Simulation summary

With PBEsol on HSE06 geometries, we obtain for yttrium incorporated on the zirconium sublattice (YZr) in baddeleyite (zirconia) (charge 0, spin 1/2, about C1 symmetry, nucleus: Zr with 7 O at 2.06 to 2.19 Å, 2.19 Å from the atom with the most spin) (remark: a lower, rearranged state exists; the isotropic part is numerically unsure by about 3 MHz; the isotropic part lacks core polarization) an isotropic ⁹¹Zr hyperfine coupling a of 6.72 MHz. Calculations on sulfur incorporated on the oxygen sublattice (SO) in ordered Hf0.5Zr0.5O2 [Pc] (polar orthorhombic phase, Hf and Zr in alternate (001) planes, charge -1, spin 1/2, on the O site with 1 Hf and 2 Zr at a mean 2.11 Å, about C1 symmetry, nucleus: Zr with 6 O at 2.10 to 2.38 Å and 1 S at 2.37 Å, with the most spin) with DD-PBE0 on HSE06 geometries (remark: hardly checked against measurements for such a metal; much of the isotropic part may be the PAW potential's error; the isotropic part is numerically unsure by about 3 MHz; the orbital term is left out, and may be large; the isotropic part lacks core polarization) yield an isotropic ⁹¹Zr hyperfine coupling a of 71.1 MHz.